DFT results

We ran SevenNet-0 (machine-learned potential) on ordered SrS0.2Se0.8 [Immm, #71] and found that its shear modulus (Hill average) is 22.61 GPa, its Young's modulus (Hill average) is 57.60 GPa, its Poisson's ratio (Hill average) is 0.274, its longitudinal speed of sound in a polycrystal is 4.124 km/s, its transverse speed of sound in a polycrystal is 2.303 km/s and its elastic Debye temperature is 244.0 K. When intermetallic CuAuSn6 [R-3, #148] is calculated with SevenNet-0 (machine-learned potential), the shear modulus (Hill average) is 10.29 GPa, the Young's modulus (Hill average) is 29.11 GPa, the elastic constant C11 is 72.97 GPa, the elastic constant C12 is 55.59 GPa, the elastic constant C13 is 47.67 GPa and the elastic constant C33 is 65.06 GPa. We ran PET-OMat-S (machine-learned potential) on NaCoC4O4 [I-4m2, #119] and found that its shear modulus (Hill average) is 4.48 GPa, its Young's modulus (Hill average) is 12.35 GPa, its Poisson's ratio (Hill average) is 0.377, its longitudinal speed of sound in a polycrystal is 3.343 km/s, its transverse speed of sound in a polycrystal is 1.486 km/s and its elastic Debye temperature is 198.7 K. We ran SevenNet-l3i5 (machine-learned potential) on the lanthanum potassium sulfide La5KS8 [I-4, #82] and found that its shear modulus (Hill average) is 29.12 GPa, its Young's modulus (Hill average) is 75.89 GPa, its elastic constant C11 is 111.0 GPa, its elastic constant C12 is 36.09 GPa, its elastic constant C13 is 40.28 GPa and its elastic constant C33 is 123.8 GPa. When C6H8N2O2Se [P21/c, #14] is calculated with rVV10, the shear modulus (Hill average) is 5.91 GPa, the Young's modulus (Hill average) is 15.93 GPa and the Poisson's ratio (Hill average) is 0.347. We ran MACE-MPA-0 (machine-learned potential) on V2CrFe [Fm-3m] and found that its shear modulus (Hill average) is 100.6 GPa, its Young's modulus (Hill average) is 264.6 GPa, its elastic constant C11 is 392.1 GPa, its elastic constant C12 is 162.2 GPa, its elastic constant C44 is 91.97 GPa and its Poisson's ratio (Hill average) is 0.315. When intermetallic TaNi2Mo8 [C2/m, #12] is calculated with SevenNet-l3i5 (machine-learned potential), the shear modulus (Hill average) is 45.80 GPa, the Young's modulus (Hill average) is 128.8 GPa, the Poisson's ratio (Hill average) is 0.406, the longitudinal speed of sound in a polycrystal is 5.257 km/s, the transverse speed of sound in a polycrystal is 2.091 km/s and the elastic Debye temperature is 283.7 K. When scandium phosphide [P63/mmc, #194] is calculated with PET-OMat-S (machine-learned potential), the shear modulus (Hill average) is 64.26 GPa, the Young's modulus (Hill average) is 157.7 GPa, the elastic constant C11 is 158.7 GPa, the elastic constant C12 is 57.05 GPa, the elastic constant C13 is 52.37 GPa and the elastic constant C33 is 234.7 GPa. We ran PET-MAD-S 1.6+D3(BJ) (machine-learned potential) on LaClAt2 [R3m, #160] and found that its shear modulus (Hill average) is 10.13 GPa, its Young's modulus (Hill average) is 25.79 GPa, its elastic constant C11 is 58.88 GPa, its elastic constant C12 is 34.96 GPa, its elastic constant C13 is 2.50 GPa and its elastic constant C33 is 17.66 GPa. When Ga5InP4Sb2 [P3m1, #156] is calculated with PET-OMAD-S (machine-learned potential), the shear modulus (Hill average) is 30.14 GPa, the Young's modulus (Hill average) is 78.11 GPa, the elastic constant C11 is 106.4 GPa, the elastic constant C12 is 46.79 GPa, the elastic constant C13 is 32.97 GPa and the elastic constant C33 is 136.8 GPa. We ran SevenNet-l3i5 (machine-learned potential) on IrCo6Ti5 [Cmmm] and found that its shear modulus (Hill average) is 34.53 GPa, its Young's modulus (Hill average) is 97.40 GPa, its Poisson's ratio (Hill average) is 0.410, its longitudinal speed of sound in a polycrystal is 5.220 km/s, its transverse speed of sound in a polycrystal is 2.037 km/s and its elastic Debye temperature is 292.0 K. When intermetallic Rh4Fe [R-3m, #166] is calculated with PET-OMat-S (machine-learned potential), the shear modulus (Hill average) is 119.8 GPa, the Young's modulus (Hill average) is 292.3 GPa, the elastic constant C11 is 356.6 GPa, the elastic constant C12 is 84.58 GPa, the elastic constant C13 is 75.29 GPa and the elastic constant C33 is 382.8 GPa.